DFT results

optB86b-vdW run on AgAuMgBa (space group R3m), (11-20) slab, 9.5 Å slab (remark: doubtful: it includes the strain energy of another functional's geometry) finished: surface energy σ = 0.76 J/m²
DFT (r2SCAN) run on InLi2RbCl6 (space group R-3), (11-20) slab, 9.6 Å slab finished: conduction band minimum below the vacuum level = 3.80 eV